Formula; Symmetry; Case; Method; Remark; Result
gaseous GaMe(PH3); -; name: methyl(phosphine)gallium; binary-encounter-Bethe (BEB) theory on G0W0 levels//ωB97X-D3(BJ); not checked against measurements; "total electron-impact ionization cross section at 50 eV 12.3 Å²; total electron-impact ionization cross section at 70 eV 12.5 Å²; total electron-impact ionization cross section at 100 eV 11.8 Å²; total electron-impact ionization cross section at 200 eV 9.07 Å²; total electron-impact ionization cross section at 500 eV 5.36 Å²; total electron-impact ionization cross section at 1000 eV 3.31 Å²"
the gas-phase dissociative electron attachment e⁻ + Fe(CO)3(thf) → Fe(CO)3⁻ + THF; -; thf: tetrahydrofuran; ωB97M-V//ωB97X-D3(BJ); "not checked against measurements; a ground state's spin is unsure"; thermochemical threshold energy at 0 K -0.35 eV
(2×2)-O/Ru(0001) (0.25 ML, hcp hollow); -; O atom (bonded to W, and to Ru of the surface) of intact adsorbed WOCl4, surface coverage 0.99 nm⁻²; r2SCAN+rVV10; at best metastable, as a reacted form is lower; "bond length O-W 1.75 Å; bond length O-Ru (to the surface) 2.20 Å; height above the adsorbate-free surface's top heavy atom 1.0 Å"
non-crystalline Al₂O₃ confined between the (001) faces of two TaN electrodes; -; "O atom (bonded to 3 Al at 1.81 to 1.99 Å and 1 Ta at 2.19 Å; 2.0 Å into the amorphous Al2O3 from the electrode's outer plane) in a stack"; r²SCAN; "one small model of the interface; the stack has a lower, rebuilt form"; "Bader charge of O (ground state) -1.66 e; gain of electrons on the atom with a core hole (in the bands within about 1 eV of the Fermi level) -0.01"
α-Al₂O₃; R3̄c, no. 167; Ge_Al-La_Al associate, charge 0, spin 1/2, about C1 symmetry, nucleus: Al with 6 O at 1.80 to 2.01 Å, 3.03 Å from the atom with the most spin; PBEsol on HSE06 geometries; this charge is never the stable one; "quadrupole coupling eQVzz/h of ²⁷Al 5.55 MHz; net spin on the atom (in its Voronoi cell) 0.000 electrons"
amorphous In-Ga-O with In:Ga = 1:1; -; "Ga atom (neighbours O at 1.85, 1.86, 2.04 and 2.12 Å; H at 1.67 Å; nearest metal Ga at 3.10 Å; 1.67 Å from the defect) at an O vacancy holding two H (charge +2; as one H on metal and a hydroxyl; the missing O was bonded to 2 In and 2 Ga; nearest metals Ga at 2.0 Å, In at 2.3 Å, Ga at 2.3 Å, In at 3.0 Å and In at 3.3 Å)"; r²SCAN; "such values missed their lab check; a learned potential made the glass; the sign means little, as η is near 1"; "quadrupole coupling C_Q of ⁷¹Ga 25.9 MHz; field-gradient asymmetry η 0.94"
cobalt silicide CoSi₂; Fm3̄m, no. 225; cleavage along a (111) plane doped with Ir at Co sites, fluorite (C1) structure, 2.05 Ir atoms/nm², i.e. 1 per 4 primitive cells of the cleavage plane, no net charge in the cell, fracture between atomic planes separated by 1.53 Å, both surfaces terminated by Si; r²SCAN; -; traction (at a rigid opening of 2.2 Å) 1.99 GPa
amorphous In-Ga-Zn-O (In:Ga:Zn = 1:2:1); -; "O atom (neighbours Ga at 1.82 Å (which has 4 O), In at 2.11 Å (5 O), In at 2.18 Å (5 O); 3.09 Å from the defect) at an O vacancy (charge 0; the missing O was bonded to 2 In and 1 Ga; nearest metals Zn at 1.5 Å, Ga at 1.8 Å, In at 2.2 Å, In at 2.4 Å and In at 3.7 Å)"; r²SCAN; "not checked against measurements; a learned potential made the glass; with the core hole its sign may differ"; "initial-state O 1s binding-energy shift (relative to its element's mean in the defect-free film) 0.11 eV; initial-state O 1s binding-energy shift (relative to the same atom without the defect) 0.40 eV"